Calculated properties

When holes in KErS2 [R-3m] is calculated with r2SCAN with spin–orbit coupling, the Seebeck coefficient at 600 K and a carrier concentration of 1e+18 cm⁻³ is 628 uV/K, the Seebeck coefficient at 600 K and a carrier concentration of 1e+19 cm⁻³ is 432 uV/K, the Seebeck coefficient at 600 K and a carrier concentration of 1e+20 cm⁻³ is 246 uV/K and the Seebeck coefficient at 600 K and a carrier concentration of 1e+21 cm⁻³ is 99 uV/K.

When CB electrons in RbPO$_2$F$_2$ [Pnma, #62] is calculated with r2SCAN with spin–orbit coupling, the Seebeck coefficient at 600 K and a carrier concentration of 1e+18 cm⁻³ is -504 uV/K, the Seebeck coefficient at 600 K and a carrier concentration of 1e+19 cm⁻³ is -308 uV/K and the Seebeck coefficient at 600 K and a carrier concentration of 1e+20 cm⁻³ is -131 uV/K.

We ran HSE06 with spin–orbit coupling on hole transport in Rb$_2$Be$_2$Si$_2$O$_7$ [Pnn2, #34] and found that its Seebeck coefficient at 600 K and a carrier concentration of 1e+18 cm⁻³ is 769 uV/K, its Seebeck coefficient at 600 K and a carrier concentration of 1e+19 cm⁻³ is 571 uV/K, its Seebeck coefficient at 600 K and a carrier concentration of 1e+20 cm⁻³ is 374 uV/K and its Seebeck coefficient at 600 K and a carrier concentration of 1e+21 cm⁻³ is 187 uV/K.

We ran HSE06 with spin–orbit coupling on hole transport in CaTa$_2$O$_3$(PO$_4$)$_2$ [C2/c, #15] and found that its Seebeck coefficient at 600 K and a carrier concentration of 1e+18 cm⁻³ is 728 uV/K, its Seebeck coefficient at 600 K and a carrier concentration of 1e+19 cm⁻³ is 530 uV/K, its Seebeck coefficient at 600 K and a carrier concentration of 1e+20 cm⁻³ is 333 uV/K and its Seebeck coefficient at 600 K and a carrier concentration of 1e+21 cm⁻³ is 149 uV/K.

When CB electrons in KPrO$_2$ [R-3m, #166] is calculated with r2SCAN with spin–orbit coupling, the Seebeck coefficient at 600 K and a carrier concentration of 1e+18 cm⁻³ is -642 uV/K, the Seebeck coefficient at 600 K and a carrier concentration of 1e+19 cm⁻³ is -444 uV/K, the Seebeck coefficient at 600 K and a carrier concentration of 1e+20 cm⁻³ is -251 uV/K and the Seebeck coefficient at 600 K and a carrier concentration of 1e+21 cm⁻³ is -91 uV/K.

When hole transport in chalcopyrite InAlAs$_2$ [I-42d, #122] is calculated with r2SCAN with spin–orbit coupling, the Seebeck coefficient at 600 K and a carrier concentration of 1e+18 cm⁻³ is 589 uV/K, the Seebeck coefficient at 600 K and a carrier concentration of 1e+19 cm⁻³ is 393 uV/K, the Seebeck coefficient at 600 K and a carrier concentration of 1e+20 cm⁻³ is 212 uV/K and the Seebeck coefficient at 600 K and a carrier concentration of 1e+21 cm⁻³ is 90 uV/K.

We ran r2SCAN with spin–orbit coupling on hole transport in TeO$_2$ [Fdd2, #43] and found that its Seebeck coefficient at 600 K and a carrier concentration of 1e+18 cm⁻³ is 796 uV/K, its Seebeck coefficient at 600 K and a carrier concentration of 1e+19 cm⁻³ is 598 uV/K, its Seebeck coefficient at 600 K and a carrier concentration of 1e+20 cm⁻³ is 400 uV/K and its Seebeck coefficient at 600 K and a carrier concentration of 1e+21 cm⁻³ is 205 uV/K.

When holes in Ba2Cu2ThS5 [C2/m] is calculated with HSE06 with spin–orbit coupling, the Seebeck coefficient at 600 K and a carrier concentration of 1e+18 cm⁻³ is 701 uV/K, the Seebeck coefficient at 600 K and a carrier concentration of 1e+19 cm⁻³ is 503 uV/K, the Seebeck coefficient at 600 K and a carrier concentration of 1e+20 cm⁻³ is 308 uV/K and the Seebeck coefficient at 600 K and a carrier concentration of 1e+21 cm⁻³ is 127 uV/K.

When CB electrons in Ca$_2$MgO$_3$ [Immm, #71] is calculated with HSE06 with spin–orbit coupling, the Seebeck coefficient at 600 K and a carrier concentration of 1e+18 cm⁻³ is -584 uV/K, the Seebeck coefficient at 600 K and a carrier concentration of 1e+19 cm⁻³ is -389 uV/K, the Seebeck coefficient at 600 K and a carrier concentration of 1e+20 cm⁻³ is -211 uV/K and the Seebeck coefficient at 600 K and a carrier concentration of 1e+21 cm⁻³ is -85 uV/K.

When holes in Sr2P2O7 [Pnma] is calculated with HSE06 with spin–orbit coupling, the Seebeck coefficient at 600 K and a carrier concentration of 1e+18 cm⁻³ is 721 uV/K, the Seebeck coefficient at 600 K and a carrier concentration of 1e+19 cm⁻³ is 522 uV/K, the Seebeck coefficient at 600 K and a carrier concentration of 1e+20 cm⁻³ is 324 uV/K and the Seebeck coefficient at 600 K and a carrier concentration of 1e+21 cm⁻³ is 132 uV/K.

When CB electrons in Y(NO$_3$)$_3$ [P2$_1$/c, #14] is calculated with HSE06 with spin–orbit coupling, the Seebeck coefficient at 600 K and a carrier concentration of 1e+18 cm⁻³ is -694 uV/K, the Seebeck coefficient at 600 K and a carrier concentration of 1e+19 cm⁻³ is -496 uV/K, the Seebeck coefficient at 600 K and a carrier concentration of 1e+20 cm⁻³ is -298 uV/K and the Seebeck coefficient at 600 K and a carrier concentration of 1e+21 cm⁻³ is -109 uV/K.

When hole transport in CaAl$_2$O$_4$ [P2$_1$/c, #14] is calculated with r2SCAN with spin–orbit coupling (remark: The holes are so heavy that they may hop rather than move in bands, which the calculation assumes), the Seebeck coefficient at 600 K and a carrier concentration of 1e+18 cm⁻³ is 838 uV/K, the Seebeck coefficient at 600 K and a carrier concentration of 1e+19 cm⁻³ is 640 uV/K, the Seebeck coefficient at 600 K and a carrier concentration of 1e+20 cm⁻³ is 442 uV/K and the Seebeck coefficient at 600 K and a carrier concentration of 1e+21 cm⁻³ is 245 uV/K.

When CB electrons in CsRb$_2$PdF$_5$ [P4/mbm, #127] is calculated with HSE06 with spin–orbit coupling (remark: The electrons are so heavy that they may hop rather than move in bands, which the calculation assumes), the Seebeck coefficient at 600 K and a carrier concentration of 1e+18 cm⁻³ is -800 uV/K, the Seebeck coefficient at 600 K and a carrier concentration of 1e+19 cm⁻³ is -602 uV/K, the Seebeck coefficient at 600 K and a carrier concentration of 1e+20 cm⁻³ is -402 uV/K and the Seebeck coefficient at 600 K and a carrier concentration of 1e+21 cm⁻³ is -197 uV/K.

We ran r2SCAN with spin–orbit coupling on hole transport in MgSb$_2$F$_{12}$ [P-1, #2] (remark: The holes are so heavy that they may hop rather than move in bands, which the calculation assumes) and found that its Seebeck coefficient at 600 K and a carrier concentration of 1e+18 cm⁻³ is 890 uV/K, its Seebeck coefficient at 600 K and a carrier concentration of 1e+19 cm⁻³ is 692 uV/K, its Seebeck coefficient at 600 K and a carrier concentration of 1e+20 cm⁻³ is 493 uV/K and its Seebeck coefficient at 600 K and a carrier concentration of 1e+21 cm⁻³ is 296 uV/K.

When CB electrons in hexagonal Li$_3$P [P6$_3$/mmc, #194] is calculated with HSE06 with spin–orbit coupling, the Seebeck coefficient at 600 K and a carrier concentration of 1e+18 cm⁻³ is -489 uV/K, the Seebeck coefficient at 600 K and a carrier concentration of 1e+19 cm⁻³ is -294 uV/K and the Seebeck coefficient at 600 K and a carrier concentration of 1e+20 cm⁻³ is -121 uV/K.

When holes in AuAlSe2 [P42/m] is calculated with HSE06 with spin–orbit coupling, the Seebeck coefficient at 600 K and a carrier concentration of 1e+18 cm⁻³ is 603 uV/K, the Seebeck coefficient at 600 K and a carrier concentration of 1e+19 cm⁻³ is 405 uV/K, the Seebeck coefficient at 600 K and a carrier concentration of 1e+20 cm⁻³ is 215 uV/K and the Seebeck coefficient at 600 K and a carrier concentration of 1e+21 cm⁻³ is 68 uV/K.

When hole transport in Ba$_2$YAg$_5$S$_6$ [C2/m, #12] is calculated with HSE06 with spin–orbit coupling, the Seebeck coefficient at 600 K and a carrier concentration of 1e+18 cm⁻³ is 597 uV/K, the Seebeck coefficient at 600 K and a carrier concentration of 1e+19 cm⁻³ is 400 uV/K, the Seebeck coefficient at 600 K and a carrier concentration of 1e+20 cm⁻³ is 214 uV/K and the Seebeck coefficient at 600 K and a carrier concentration of 1e+21 cm⁻³ is 87 uV/K.

When CB electrons in Cu$_2$BeSiSe$_4$ [I-42m, #121] is calculated with HSE06 with spin–orbit coupling, the Seebeck coefficient at 600 K and a carrier concentration of 1e+18 cm⁻³ is -542 uV/K, the Seebeck coefficient at 600 K and a carrier concentration of 1e+19 cm⁻³ is -346 uV/K, the Seebeck coefficient at 600 K and a carrier concentration of 1e+20 cm⁻³ is -168 uV/K and the Seebeck coefficient at 600 K and a carrier concentration of 1e+21 cm⁻³ is -77 uV/K.

When holes in AgAlSiTe4 [I-4] is calculated with HSE06 with spin–orbit coupling, the Seebeck coefficient at 600 K and a carrier concentration of 1e+18 cm⁻³ is 583 uV/K, the Seebeck coefficient at 600 K and a carrier concentration of 1e+19 cm⁻³ is 389 uV/K, the Seebeck coefficient at 600 K and a carrier concentration of 1e+20 cm⁻³ is 222 uV/K and the Seebeck coefficient at 600 K and a carrier concentration of 1e+21 cm⁻³ is 100 uV/K.

We ran r2SCAN with spin–orbit coupling on hole transport in NbO(PO$_4$) [Pna2$_1$, #33] and found that its Seebeck coefficient at 600 K and a carrier concentration of 1e+18 cm⁻³ is 762 uV/K, its Seebeck coefficient at 600 K and a carrier concentration of 1e+19 cm⁻³ is 563 uV/K, its Seebeck coefficient at 600 K and a carrier concentration of 1e+20 cm⁻³ is 365 uV/K and its Seebeck coefficient at 600 K and a carrier concentration of 1e+21 cm⁻³ is 169 uV/K.

We ran HSE06 with spin–orbit coupling on CB electrons in BiTeSe [C2/m, #12] and found that its Seebeck coefficient at 600 K and a carrier concentration of 1e+18 cm⁻³ is -57 uV/K, its Seebeck coefficient at 600 K and a carrier concentration of 1e+19 cm⁻³ is -304 uV/K, its Seebeck coefficient at 600 K and a carrier concentration of 1e+20 cm⁻³ is -168 uV/K and its Seebeck coefficient at 600 K and a carrier concentration of 1e+21 cm⁻³ is -102 uV/K.

We ran HSE06 with spin–orbit coupling on CB electrons in RhAsO$_4$ [I4$_1$md, #109] and found that its Seebeck coefficient at 600 K and a carrier concentration of 1e+18 cm⁻³ is -518 uV/K, its Seebeck coefficient at 600 K and a carrier concentration of 1e+19 cm⁻³ is -322 uV/K and its Seebeck coefficient at 600 K and a carrier concentration of 1e+20 cm⁻³ is -142 uV/K.

We ran r2SCAN with spin–orbit coupling on CB electrons in AgPdAuF$_6$ [P4$_2$nm, #102] (remark: The undoped crystal's own electrons and holes change the coefficient by 10 μV/K or more up to 10¹⁹ per cm³ at 600 K and up to 10²⁰ at 900 K, and the second set's often at heavier doping and lower temperature too. Those values hang on the gap, and on giving electrons and holes the same relaxation time. r2SCAN usually makes a gap too narrow. HSE06 gives these bands a gap of 1.04 eV) and found that its Seebeck coefficient at 600 K and a carrier concentration of 1e+18 cm⁻³ is -359 uV/K, its Seebeck coefficient at 600 K and a carrier concentration of 1e+19 cm⁻³ is -394 uV/K, its Seebeck coefficient at 600 K and a carrier concentration of 1e+20 cm⁻³ is -298 uV/K and its Seebeck coefficient at 600 K and a carrier concentration of 1e+21 cm⁻³ is -116 uV/K.

We ran r2SCAN with spin–orbit coupling on electrons in AuInSnSe3 [Cmcm] (remark: The undoped crystal's own electrons and holes change the coefficient by 10 μV/K or more up to 10¹⁹ per cm³ at 600 K and up to 10¹⁹ at 900 K, and the second set's often at heavier doping and lower temperature too. Those values hang on the gap, and on giving electrons and holes the same relaxation time. r2SCAN usually makes a gap too narrow. HSE06 gives these bands a gap of 0.63 eV) and found that its Seebeck coefficient at 600 K and a carrier concentration of 1e+18 cm⁻³ is -131 uV/K, its Seebeck coefficient at 600 K and a carrier concentration of 1e+19 cm⁻³ is -350 uV/K, its Seebeck coefficient at 600 K and a carrier concentration of 1e+20 cm⁻³ is -196 uV/K and its Seebeck coefficient at 600 K and a carrier concentration of 1e+21 cm⁻³ is -65 uV/K.